DFT results

Crystal  Symmetry  Method  Result
Ba2PI  R-3m  r²SCAN+rVV10 shifted to the HSE06 gap  calculated onset above band gap 0.02 eV; onset of direct absorption at 10 per μm 2.56 eV; direct absorption at 589 nm 4.7 per μm; efficiency of an ideal solar cell 0.5 μm thick by direct absorption 23.9 %
Li4NiMoO6  C2  r²SCAN+U shifted to the HSE06 gap  onset of direct absorption at 1 per μm 3.15 eV; calculated onset above band gap 0.17 eV; onset of direct absorption at 10 per μm 3.36 eV; direct absorption at 589 nm 0.00 per μm; efficiency of an ideal solar cell 0.5 μm thick by direct absorption 3.1 %
Zr2AuSb3  P-4m2  r²SCAN  resistivity times mean free path along worst axis 43.7 ×10⁻¹⁶ Ω m²
TiCu9In2  R-3m  r²SCAN  states at the Fermi level per eV per atom of its element (Ti 3d) 1.72; states at the Fermi level per eV per atom of its element (Cu 3d) 0.12; states at the Fermi level per eV per atom of its element (In 5s) 0.066; states at the Fermi level per eV per atom of its element (In 5p) 0.46